An O atom (neighbours Ga at 1.85 Å (which has 4 O), Zn at 1.96 Å (4 O), In at 2.18 Å (5 O), Ga at 2.34 Å (4 O); 2.41 Å from the defect) at an O vacancy holding one H (charge +1; as H on metal; the missing O was bonded to 1 In, 1 Ga and 2 Zn; nearest metals Ga at 1.9 Å, Zn at 2.0 Å, In at 2.3 Å, Zn at 2.6 Å and Ga at 3.5 Å) in amorphous InGaZnO₄ with a low mass density of 5.53 g cm⁻³ was studied in r²SCAN (remark: such values missed their lab check; a learned potential made the glass), where its quadrupole coupling C_Q of ¹⁷O equals -3.35 MHz and its field-gradient asymmetry η equals 0.40.
Within r²SCAN, an O atom (bonded to 3 In and 1 Zn; 3.24 Å from the defect) at interstitial H (charge +1; as a hydroxyl; nearest metals Zn at 2.3 Å, In at 2.4 Å, Ga at 2.5 Å, Zn at 2.7 Å and In at 3.0 Å) in amorphous In-Ga-Zn oxide (In:Ga:Zn = 4:2:3) (remark: such values missed their lab check; a learned potential made the glass; includes a lasting rearrangement of the glass) is found to have a quadrupole coupling C_Q of ¹⁷O of 2.64 MHz and a field-gradient asymmetry η of 0.25.
Within HSE06 on r2SCAN geometries, an O atom (bonded to 1 In and 3 Ga; 3.75 Å from the defect) at interstitial H (charge +1; as a hydroxyl; nearest metals In at 2.7 Å, In at 2.7 Å, In at 2.7 Å, Ga at 3.0 Å and In at 3.3 Å) in a-In-Ga-O (cation ratio In:Ga = 1:1) (remark: such values missed their lab check; a learned potential made the glass) is found to have a quadrupole coupling C_Q of ¹⁷O of -3.50 MHz.
Within r²SCAN, an O atom (bonded to 3 In and 1 Ga at 1.83 to 2.49 Å) in amorphous multicomponent oxide with In, Ga and Zn cations in a mole ratio of 2:2:1 (defect-free, quenched sample 8) (remark: such values missed their lab check; a learned potential made the glass; the sign means little, as η is near 1) is found to have a quadrupole coupling C_Q of ¹⁷O of -2.76 MHz and a field-gradient asymmetry η of 0.94.